Compound & Symmetry & Method & Js [T] & Spin polarization of the density of states at the Fermi level [%] \\
\hline
ScTaFe4 intermetallic & F-43m, #216 & r²SCAN & 1.02 & 11 \\